r2SCAN run on KGaSb4(0 0 1) slab (Pnma, no. 62) finished: surface energy = 0.42 J/m2
r2SCAN run on LaPt2Si2 (P4/nmm), (100) surface finished: surface energy = 1.27 J/m2
r2SCAN run on V2Mn3Ga (Cmmm), (131) surface finished: surface energy = 1.88 J/m2
r2SCAN+rVV10 run on HgIn2Te2(0 1 2) slab (P21/m, no. 11) finished: surface energy = 0.38 J/m2
r2SCAN run on PaPt2Al(10-13) slab (P63/mmc, no. 194) finished: surface energy = 1.69 J/m2
r2SCAN run on Mg3UN4 (I4/mmm), (100) surface finished: surface energy = 1.05 J/m2
r2SCAN+rVV10 run on TlSeS (C2), (12-1) surface (remark: perhaps lowered by a distortion) finished: surface energy = 0.37 J/m2
r2SCAN run on CuGaGeS4(1 0 0) slab (I-4, no. 82) finished: surface energy = 0.72 J/m2
r2SCAN+rVV10 run on La3HfO(2 1 1) slab (Pm-3m, no. 221) finished: surface energy = 1.32 J/m2
r2SCAN+U run on Y3MoO6(12-32) slab (R-3, no. 148) finished: surface energy = 1.61 J/m2
r2SCAN run on Hf2Ga(3 1 2) slab (I4/mcm, no. 140) finished: surface energy = 2.02 J/m2
r2SCAN run on RbNbO3(1 1 0) slab (P4mm, no. 99) finished: surface energy = 0.60 J/m2
r2SCAN+rVV10 run on BaInSb(0 0 1) slab (Pnma, no. 62) finished: surface energy = 0.60 J/m2
r2SCAN+rVV10 run on CsAu3Te3(1 1 0) slab (Pm-3n, no. 223) finished: surface energy = 0.35 J/m2
r2SCAN run on Li6Sr5 (Cmmm), (010) surface finished: surface energy = 0.38 J/m2
r2SCAN run on C6N4(1 0 -2) slab (P42/mnm, no. 136) finished: surface energy = 0.05 J/m2